First-principles data

formula  case  theory  remark  result
bcc W  Zn-vacancy complex, in the lowest form on its migration path  r2SCAN  the same calculation in PBEsol missed its lab check  lowest eigenvalue of the elastic dipole tensor (positive for lattice expansion) -16.6 eV; median of the three elastic dipole tensor eigenvalues (positive when the crystal tends to expand) -13.0 eV; maximum eigenvalue of the elastic dipole tensor P_ij (positive = expansive) -13.0 eV
P42/nmc Si:ZrO₂ (12.5% Si on the cation sublattice, dopants filling adjacent (100) cation planes in sequence, indexed in the polar-phase cell)  stress-free, Zr28Si4O64 cell  r2SCAN+rVV10  this method missed its lab check; the tetragonal cell is distorted, and is tetragonal only on average  ΔE relative to the polar Pca2_1 phase -56.5 meV per formula unit